DFT results

With transition-state theory on optB88-vdW//r2SCAN+rVV10, we obtain for the reaction [C2H6N]* + Ru(tmm)(CO)3 → [C2H6N]Ru(tmm)(CO)2* + CO (Ru(tmm)(CO)3 = tricarbonyl(trimethylenemethane)ruthenium) at a full inhibitor layer of (dimethylamino)trimethylsilane (bound by SiMe3(NMe2) → SiC3H9* + C2H6N*; 0.8 per nm²) on bare amorphous HfO2 (1.19 nm² cell, gas at 10 Pa) (remark: not checked against measurements; an unconfirmed saddle; one patch of a glass that a learned potential made; with estimated vibrations) a log10 of the net rate per site in s⁻¹, ignoring competing reactions (150 °C) of -15.2, a log10 of the net rate per site in s⁻¹, ignoring competing reactions (250 °C) of -12.2 and a log10 of the net rate per site in s⁻¹, ignoring competing reactions (350 °C) of -10.4.

With optB88-vdW//r2SCAN+rVV10, we obtain for the reaction [C4H9O3P]H* + Ru(EtCp)2 → [C4H9O3P]Ru(EtCp)* + EtCpH (Ru(EtCp)2 = bis(ethylcyclopentadienyl)ruthenium) at a full inhibitor layer of butylphosphonic acid (bound by BuPO3H2 + OH* → PC4H10O3* + H2O; 3.8 per nm²), less one molecule per cell, on model Ru native oxide: disordered RuO₂ overlayer on Ru(0001), 3.8 OH per nm² (cell footprint 1.57 nm²) (remark: not checked against measurements; from a constrained structure, not a true saddle; its electronic state is in doubt; one patch of a glass that a learned potential made; the reference layer relaxed to a lower form) a transition-state energy (relative to the separated reactants) of 1.00 eV and an activation barrier (from the adsorbed state) of 2.25 eV.

Calculations on the reaction MoO2Cl2 → MoO2Cl* + Cl* at a full inhibitor layer of aniline (bound by aniline → C6H6N* + ½ H2; 3.7 per nm²), less one molecule per cell, on clean Cu(110) (cell footprint 1.08 nm²) with rev-vdW-DF2//r2SCAN+rVV10 (remark: not checked against measurements) yield a reaction energy (from the separated reactants to the adsorbed products) of -2.35 eV.

Calculations on the reaction BuSH → SBu* + H* (by S-H scission; BuSH = butanethiol) on bare NiAl(110) (0.92 nm² cell) with optB88-vdW//r2SCAN+rVV10 (remark: not checked against measurements) yield a reaction energy (from the separated reactants to the adsorbed products, with the surface annealed) of -1.54 eV.